First-principles data

According to SevenNet-0 (machine-learned potential), MoNi3Ge2Si2 in Amm2 has a volume of 13.2 Å³/atom.

According to r²SCAN, CdCu2SiS4 in Ama2 has a density of states within about 0.4 eV of the Fermi level of 0.213 states/eV per atom and an energy relative to the I-42m order of 160.2 meV/atom.